DFT (LDA) gives ordered SnSe0.5Te1.5 in P3m1 (at the lattice parameters of Mo2SeTe3) a DOS within ~0.2 eV of EF of 0.599 states/eV per atom.
DFT (PBEsol) gives TiWSi4 in Amm2 a DOS within ~0.2 eV of EF of 0.529 states/eV per atom.
SCAN gives RuNi in R-3m (+0.8% biaxial strain in the (0001) plane) a DOS within ~0.2 eV of EF of 1.074 states/eV per atom and an average Fermi velocity of 4.434 10⁵ m/s.
DFT (PBE) predicts that Cd2GaNbO6 in P4/mmm (at the lattice parameters of Pb2GaNbO6) (remark: doubtful) has a DOS within ~0.2 eV of EF of 0.033 states/eV per atom.
DFT (LDA) predicts that B2 MgAg in Pm-3m has a DOS within ~0.2 eV of EF of 0.274 states/eV per atom and an average Fermi velocity of 13.17 10⁵ m/s.
DFT (PBEsol) gives Li5InP in P4/mmm a DOS within ~0.2 eV of EF of 0.443 states/eV per atom.
vdW-DF-cx predicts that VMoBr6 in P-31m has a DOS within ~0.2 eV of EF of 0.603 states/eV per atom, a spin polarization near EF of 76.30 % and a largest single-site spin moment (m_max) of 1.844 μ_B.
DFT (LDA) gives WSnSe4 in P-6m2 (ε_biax = +2.4% in the (0001) plane) a DOS within ~0.2 eV of EF of 0.290 states/eV per atom and a half-trace of the in-plane stress tensor (compression negative) of 3.032 GPa.
DFT (PBEsol) predicts that FePtNi6 in P4/mmm (remark: doubtful) has a DOS within ~0.2 eV of EF of 1.208 states/eV per atom.
optB88-vdW predicts that L12 NbZn3 in Pm-3m has a DOS within ~0.2 eV of EF of 0.364 states/eV per atom, an average Fermi velocity of 5.287 10⁵ m/s, a G_VRH of 69.24 GPa, an isotropic Young's modulus in the Voigt–Reuss–Hill (VRH) scheme of 174.3 GPa, an elastic constant C11 of 190.1 GPa and an elastic constant C12 of 85.81 GPa.
WC predicts that Cd2SnSe2Te in P3m1 (at 1.5 GPa) has a DOS within ~0.2 eV of EF of 0.141 states/eV per atom.
LAK gives VNiSi in F-43m a DOS within ~0.2 eV of EF of 1.042 states/eV per atom, an average Fermi velocity of 1.626 10⁵ m/s, a spin polarization near EF of 98.92 % and a largest single-site spin moment (m_max) of 0.953 μ_B.